Calculated properties

formula; symmetry; case; functional; remark; result
sodium bismuth zirconium oxide (NaBiZr2O6); R3; biaxial ε∥ = +1%, (10-10) plane; r2SCAN meta-GGA; -; "lowest optical-branch frequency at the BZ center (negative for an imaginary mode) 101.1 1/cm; one-third of the trace of the high-frequency dielectric tensor 4.726; mean long-wavelength refractive index 2.174"
ordered Mg0.5Zn0.5S0.25Se0.75; P3m1; biaxial ε∥ = -1%, (0001) plane; DFT (PBEsol); -; "lowest optical-branch frequency at the BZ center (negative for an imaginary mode) 39.04 1/cm; one-third of the trace of the high-frequency dielectric tensor 5.703; mean long-wavelength refractive index 2.388"
WMo2 intermetallic; P-3m1; -; DFT (PBEsol); -; lowest optical-branch frequency at the BZ center (negative for an imaginary mode) 177.5 1/cm
PtAl3; P4/mmm; on the lattice of CuAl3; PET-OMat-S (machine-learned potential); -; lowest optical-branch frequency at the BZ center (negative for an imaginary mode) 94.34 1/cm
Ir3NiSi4; Pm; -; SevenNet-0 (machine-learned potential); -; lowest optical-branch frequency at the BZ center (negative for an imaginary mode) 70.45 1/cm
ordered In0.25Al0.75P0.5As0.5; P3m1; same cell size and shape as GaAl3P2As2; DFT (PBEsol); -; lowest optical-branch frequency at the BZ center (negative for an imaginary mode) 38.44 1/cm
YLuTa2O8; C2; -; MACE-MPA-0 (machine-learned potential); -; lowest optical-branch frequency at the BZ center (negative for an imaginary mode) 99.28 1/cm
cubic perovskite BaMoO3; Pm-3m; P = 2 GPa; r2SCAN meta-GGA; -; lowest optical-branch frequency at the BZ center (negative for an imaginary mode) 148.2 1/cm
Pd2HgAg; C2/m; -; DFT (PBE); -; lowest optical-branch frequency at the BZ center (negative for an imaginary mode) 80.49 1/cm
TiSiC2; P3m1; -; PET-OMat-S (machine-learned potential); -; lowest optical-branch frequency at the BZ center (negative for an imaginary mode) 60.58 1/cm
Hg3SiTe; Pmmm; -; MACE-MPA-0 (machine-learned potential); -; lowest optical-branch frequency at the BZ center (negative for an imaginary mode) 19.41 1/cm
YMg2; P63/mmc; -; DFT-LDA; -; lowest optical-branch frequency at the BZ center (negative for an imaginary mode) 64.29 1/cm
titanium cobalt chloride (TiCoCl6); R3; -; rVV10; -; lowest optical-branch frequency at the BZ center (negative for an imaginary mode) 66.77 1/cm
In3GaSb2P2; Cmm2; at 3 GPa; DFT (PBEsol); -; lowest optical-branch frequency at the BZ center (negative for an imaginary mode) 38.23 1/cm
BP; -; 2D sheet; GFN1-xTB (tight binding); -; lowest optical-branch frequency at the BZ center (negative for an imaginary mode) -232.4 1/cm
tin silicide (SnSi5); Imm2; -; PET-OMAD-S (machine-learned potential); -; lowest optical-branch frequency at the BZ center (negative for an imaginary mode) 81.61 1/cm
Ga4AlBN6; Cm; -; MACE-MPA-0 (machine-learned potential); -; lowest optical-branch frequency at the BZ center (negative for an imaginary mode) -279.9 1/cm
ordered ZnSe0.5Te0.5; R3m; biaxial ε∥ = +1.5%, (0001) plane; Stillinger-Weber (force field); -; lowest optical-branch frequency at the BZ center (negative for an imaginary mode) 75.93 1/cm
ordered HfGe0.5Si0.5O4; Pmmm; -; SevenNet-l3i5 (machine-learned potential); -; lowest optical-branch frequency at the BZ center (negative for an imaginary mode) 74.43 1/cm
ordered Sn0.5Ge0.5Sb2Te4; Cm; -; PET-OMAD-S (machine-learned potential); -; lowest optical-branch frequency at the BZ center (negative for an imaginary mode) -53.44 1/cm
3R-WS2; R3m; +3.6% shear strain between [1-100] and [0001]; PBE+D3(BJ); -; lowest optical-branch frequency at the BZ center (negative for an imaginary mode) 294.5 1/cm
ordered BaZr0.5Ti0.5O3; Fm-3m; +1.6% biaxial strain in (110), no Poisson relaxation; DFT (PBEsol); doubtful; lowest optical-branch frequency at the BZ center (negative for an imaginary mode) -45.14 1/cm
Te-I; -; -; SCAN; -; lowest optical-branch frequency at the BZ center (negative for an imaginary mode) 78.06 1/cm
MgY2H8; -; sheet; DFT-LDA; -; lowest optical-branch frequency at the BZ center (negative for an imaginary mode) -347.7 1/cm